clean (110) surface of GaAs, Co atom (bonded to 7 C, and to Ga of the surface) of intact adsorbed CoCp(CO)2, coverage 0.74 per nm²
functional: r2SCAN ΔSCF on r2SCAN+rVV10 geometries
remark: not checked against measurements; less sure for a transition metal in a compound
initial-state part of the Co 2p3/2 shift (relative to Co bonded to 7 C in gaseous CoCp(CO)2): 1.71 eV